DFT results

Compound; Case; Method; Remark; Mean reaction energy (from zero up to this coverage) [eV]
initially bare Rh(111), after adsorbing 1.3 O per nm²; reaction H2O(g) → O(surface) + H2(g), 0.75 nm² cell; rev-vdW-DF2//r2SCAN+rVV10; "r2SCAN+rVV10 missed its lab check; its electronic state is in doubt; r2SCAN+rVV10's magnetism here may be an artefact"; 0.21